{"formula": "YAgSe2", "sg": "P2/m", "case": "fixed YAgS2 cell", "xc": "rMS-RPBEl", "theoretical minimum direct energy gap [eV]": 1.810}